Computed values

crystal, space group, case, theory, remark, result
amorphous In-Ga-O with In:Ga = 2:1, -, "O atom (neighbours Ga at 1.80 Å (which has 4 O), Ga at 1.82 Å (4 O), In at 2.20 Å (6 O); 2.54 Å from the defect) at an O vacancy (charge +2; the missing O was bonded to 1 In and 2 Ga; nearest metals Ga at 2.6 Å, In at 2.7 Å, In at 2.9 Å, Ga at 2.9 Å and Ga at 3.5 Å)", HSE06 on r²SCAN geometries, such values missed their lab check; a learned potential made the glass; includes a lasting rearrangement of the glass, C_Q (e²qQ/h) of ¹⁷O 5.48 MHz; EFG asymmetry parameter η 0.30
cubic ZnS, -, substitutional Ir impurity at the Zn site (Ir_Zn), DFT (r2SCAN), the spin is unsure, "number of singly occupied orbitals in the +2 charge state 1; number of singly occupied orbitals in the 0 charge state 3; number of singly occupied orbitals in the -1 charge state 2; number of singly occupied orbitals in the -2 charge state 1; Ir site-projected magnetic moment inside the PAW augmentation sphere, defect charge +2 0.53 μ_B; Ir site-projected magnetic moment inside the PAW augmentation sphere, defect charge 0 1.77 μ_B"
amorphous In-Ga-O with In:Ga = 1:5, -, "Ga atom (with a share of the trapped electrons; neighbours O at 1.93, 1.94 and 2.00 Å; nearest metal Ga at 2.41 Å; 2.58 Å from the defect) at interstitial H (charge -1; as a hydroxyl; nearest metals Ga at 2.3 Å, Ga at 2.5 Å, Ga at 2.6 Å, Ga at 2.7 Å and Ga at 2.9 Å)", LAK ΔSCF on r²SCAN geometries, "not checked against measurements; a learned potential made the glass; metals trap two of the electrons, and in HSE06 such forms are almost never as stable as charge +1; includes a lasting rearrangement of the glass; without the cell's charged background, about 0.2 eV higher per unit of positive charge", gallium 2p core-level binding energy minus its mean value in the film without defects -0.46 eV
diamond-cubic Ge, Fd-3m, "substitutional As dopant complexed with a substitutional Sb dopant (As_Ge–Sb_Ge), at the measured lattice, charge 0, atom: Sb with 3 Ge at 2.62 to 2.63 Å, part of the defect", r²SCAN ΔSCF, "such values missed their lab check, which had only other elements; one k-point can split like atoms by about 0.3 eV", Sb 3d BE shift referenced to the antimony-on-germanium defect with charge +1 -0.93 eV; Sb 3d initial-state CLS vs. Sb_Ge (q = +1) -0.97 eV; final-state screening term in ΔEB(Sb 3d) relative to Sb_Ge(q = +1) 0.04 eV
aqueous H2O2–F⁻ oxidation of the Si–Si bond of Si(SiH3)3–SiH3 as a molecular model of silicon, -, "3 further explicit waters, etchant at 1 mol/L, its parts already together, multistep oxidation", B3LYP-D4/C-PCM, this method missed its lab check, free energy rise between the two structures that determine the ωB97M-V barrier (25 °C) 103.4 kJ mol⁻¹
amorphous In-Zn-O with In:Zn = 1:1, -, "Zn atom (neighbours O at 2.06, 2.07, 2.09 and 2.29 Å; H at 1.74 Å; nearest metal Zn at 2.78 Å; 1.74 Å from the defect) at an O vacancy with one H 2.3 Å away (charge -1; as H on metal; the missing O was bonded to 1 In and 3 Zn; the metals nearest to the vacant site are In at 1.9 Å, Zn at 2.0 Å, Zn at 2.2 Å, Zn at 2.2 Å and In at 3.0 Å)", LAK on r²SCAN geometries, "such values missed their lab check; a learned potential made the glass; it may ionize in a larger cell; metals trap two of the electrons, and in HSE06 such forms are almost never as stable as charge +1", ⁶⁷Zn quadrupolar coupling constant C_Q -8.4 MHz; EFG asymmetry parameter η 0.40
amorphous In-Zn-O with In:Zn = 1:2, -, "O atom (bonded to 4 Zn at 1.94 to 2.25 Å), defect-free, quenched sample 4", HSE06 on r²SCAN geometries, such values missed their lab check; a learned potential made the glass, C_Q (e²qQ/h) of ¹⁷O 2.43 MHz
post-reactive complex in the gas-phase reaction of Al(CH3)2Cl with H2O2 to give Al(CH3)(OOH)Cl and CH4, -, singlet, PBE0-D3(BJ)//ωB97X-D3(BJ), not checked against measurements, enthalpy relative to the separated reactants at 298 K -147.4 kJ mol⁻¹
α-cristobalite SiO2(101) with 4.9 single silanols per nm², -, "band of the Si-O stretch of O bonded to Hf and Si (one mode per cell) at the reacting site before the step O-Hf(C5H5)(NMe2)(OH)* + H2O → O-Hf(C5H5)(OH)2* + HNMe2 (earlier: HfCp(NMe2)3 binds at O-H and loses NMe2 as HNMe2, then H2O replaces the grafted group's NMe2 with OH, releasing HNMe2), 1.6 nm² cell", rev-vdW-DF2, such values missed their lab check in r2SCAN+rVV10, harmonic frequency 995 cm^-1
4H-SiC, -, "antisite C on the Si sublattice complexed with a substitutional F impurity at the C site (C_Si–F_C), on the hexagonal site of Si and the quasi-cubic site of C, net spin 1 μB at charge +2 and 0 μB at charge +1", DD-r²SCAN, may be a broken-symmetry spin state, charge-state transition level (+2/+1) referenced to the VBM 1.88 eV; charge-state transition level (+2/+1) under the CBM 1.62 eV
aqueous-phase oxidation of In(OH)2(H2O)-AsH2 (a model cluster for InAs) with H2O2 at the In-As bond, -, "1 further explicit water, etchant at 1 mol/L, an alternative to the lowest path found, multistep oxidation", PBE0-D3(BJ)/SMD//B3LYP-D4, "this method missed its lab check; the metal has fewer neighbors than in many solids, so may react far more easily than its film; the metal may hold too few waters; ωB97M-V's barriers on metals are below measured ones", "free energy of activation ΔG_act (25 °C, max. rise from reactants or any prior minimum) 110.0 kJ mol⁻¹"
monoclinic HfO2, P21/c, "Ba on Hf's site next to Sn on Hf's site, charge -2", DFT (r2SCAN), such values missed their lab check, "O 1s initial-state CLS (binding-energy scale, perfect-crystal reference) of one atom at a distance of 1.1 Å from the defect centre -0.81 eV; O 1s initial-state CLS (binding-energy scale, perfect-crystal reference) of one atom at a distance of 2.1 Å from the defect centre -0.11 eV; O 1s initial-state CLS (binding-energy scale, perfect-crystal reference) of one atom at a distance of 2.2 Å from the defect centre -0.01 eV; O 1s initial-state CLS (binding-energy scale, perfect-crystal reference) of one atom at a distance of 2.8 Å from the defect centre -0.77 eV; O 1s initial-state CLS (binding-energy scale, perfect-crystal reference) of one atom at a distance of 3.1 Å from the defect centre -0.24 eV; O 1s initial-state CLS (binding-energy scale, perfect-crystal reference) of one atom at a distance of 3.3 Å from the defect centre -0.68 eV"
sphalerite-structure ZnS:Cd (4.17 at.% of cations), -, "stress-free, one quasi-random Zn46Cd2S48 cell", DFT (PBEsol), the same calculation in HSE06 missed its lab check, calculated energy gap (counting any defect levels) 2.02 eV
Ti substituting for W at the coincidence interface of tetragonal WSi2(110) with Ti-terminated TiN(111), -, "one solute atom per 0.71 nm², matched at 4:9 surface cells, rotated by 0.2°, TiN strained by 1.2% and 0.4%", RPBE, "not checked against measurements; an idealized interface, with no sites tried inside the TiN", "E_seg,min (from a substitutional site in bulk WSi2, negative if bound) -0.02 eV"
Ta(110) + 7.3 F nm⁻² (terrace), -, "etch step *TaOF + *F → TaOF2(g) (the Ta is an adatom, and takes F from the terrace), 1.23 nm² cell", r²SCAN+rVV10, not checked against measurements; the open-shell product is less sure, energy of reaction with the products at infinite separation 4.87 eV; desorption energy of the volatile product 4.59 eV
the gas-phase dissociative ionization e⁻ + GeMe3(iPr) → GeMe2(iPr)⁺ + CH3 + 2 e⁻, -, -, CCSD(T)//ωB97X-D3(BJ), not checked against measurements, 0 K thermochemical limit for the reaction 9.70 eV